Simulation summary

| compound | space group | theory | result |
|---|---|---|---|
| Ti2CrIr2AuAl2 | P-4m2 | r2SCAN meta-GGA | ε_2^inter(0.5 eV) 48; ε_2^inter(0.75 eV) 38; ε_2^inter(1 eV) 29; ε_2^inter(1.25 eV) 22; ε_2^inter(1.5 eV) 19; ε_2^inter(2 eV) 21 |
| LaMgAg2 | Amm2 | r2SCAN meta-GGA | ε_2^inter(3 eV) 7.7; ε_2^inter(5 eV) 5.1 |
| Zr4BiSbP2 | P-6m2 | r2SCAN meta-GGA | ε_2^inter(0.5 eV) 56; ε_2^inter(0.75 eV) 43; ε_2^inter(1 eV) 33; ε_2^inter(1.25 eV) 27; ε_2^inter(1.5 eV) 21; ε_2^inter(2 eV) 17 |
| YCoGa3Ge | I4mm | r2SCAN meta-GGA | ε_2^inter(0.5 eV) 53; ε_2^inter(0.75 eV) 45; ε_2^inter(1 eV) 28; ε_2^inter(1.25 eV) 27; ε_2^inter(1.5 eV) 30; ε_2^inter(2 eV) 28 |
| Mg3Pd12Ag | P4/mmm | r2SCAN meta-GGA | ε_2^inter(3 eV) 9.7; ε_2^inter(5 eV) 4.6 |
| Nb2IrB2 | Immm | r2SCAN meta-GGA | ε_2^inter(3 eV) 17; ε_2^inter(5 eV) 13 |
| Cs3PdAu2Br9 | P-3m1 | r²SCAN+rVV10 | ε_2^inter(0.5 eV) 24; ε_2^inter(0.75 eV) 11; ε_2^inter(1 eV) 8.5; ε_2^inter(1.25 eV) 4.4; ε_2^inter(1.5 eV) 2.8; ε_2^inter(2 eV) 1.6 |
| ScTi2Ir9 | P4/mmm | r2SCAN meta-GGA | ε_2^inter(3 eV) 31; ε_2^inter(5 eV) 9.3 |
| Mg8Pd2Cu | C2/m | r2SCAN meta-GGA | ε_2^inter(3 eV) 6.4; ε_2^inter(5 eV) 2.1 |
| ordered Ta0.5Nb0.5Mo | F-43m | r2SCAN meta-GGA | ε_2^inter(0.5 eV) 38; ε_2^inter(0.75 eV) 41; ε_2^inter(1 eV) 27; ε_2^inter(1.25 eV) 24; ε_2^inter(1.5 eV) 29; ε_2^inter(2 eV) 27 |
| YNi3Si2 | P63/mmc | r2SCAN meta-GGA | ε_2^inter(3 eV) 8.6; ε_2^inter(5 eV) 7.5 |
| LaAu5Si2 | Immm | r2SCAN meta-GGA | ε_2^inter(3 eV) 12; ε_2^inter(5 eV) 7.5 |